We ran DFT-r2SCAN on AuZr$_4$Ge [P4/mcc, #124] and found that its colour CIELAB (L*) is 80, its colour CIELAB (a*) is -1, its colour CIELAB (b*) is 9 and its colour CIELAB (C*) is 9.

We ran DFT-r2SCAN on FeMnV$_6$ [Pm$\bar{3}$, #200] and found that its colour CIELAB (L*) is 85, its colour CIELAB (a*) is -2, its colour CIELAB (b*) is 8 and its colour CIELAB (C*) is 8.

We ran DFT-r2SCAN on TiZrGe [P$\bar{6}$2m, #189] and found that its colour CIELAB (L*) is 75, its colour CIELAB (a*) is 7, its colour CIELAB (b*) is 8 and its colour CIELAB (C*) is 11.

When CuTiZr$_2$ [P4/mmm, #123] is calculated with DFT-r2SCAN, the colour CIELAB (L*) is 83, the colour CIELAB (a*) is 3, the colour CIELAB (b*) is 8 and the colour CIELAB (C*) is 9.